Computed values

We ran r²SCAN+U on o-thulium manganite and found that its shear modulus μ is 80 GPa and its Young's modulus E is 209 GPa.
We ran r²SCAN on Sr3CaSi4O12 in C2 and found that its shear modulus μ is 36 GPa and its Young's modulus E is 96 GPa.